DFT results

## zinc-blende ZnS, silicon in an interstitial position (Siᵢ)
HSE06 hybrid DFT results
remark: this charge state isn't settled
distance from the Si atom to its nearest neighbour, S (charge 0): 2.04 Å
distance from the Si atom to its nearest neighbour, S (charge -1): 2.11 Å